DFT results

Within r²SCAN+rVV10, fcc Au(111) on top of monoclinic BeP2(110) (remark: this method failed a lab check: work of separation) is found to have a work of separation (WoS) of 1.49 J/m².
Within r²SCAN+rVV10 with HSE06 band edges, I4/mcm CuAl2(110) on R-3m GaGeTe(0001) (remark: this method failed a lab check: a barrier's change between two metals on one substrate) is found to have a φ_Bn of 0.24 eV and a φ_Bp of 0.56 eV.